r2SCAN, from the Fermi surface predicts that MgHf4Se8 (magnesium hafnium selenide) in R-3m has a mean free-carrier plasma frequency ωpl of 3.08 eV. r2SCAN, from the Fermi surface gives FeIr4 intermetallic in I4/mmm a mean free-carrier plasma frequency ωpl of 5.50 eV.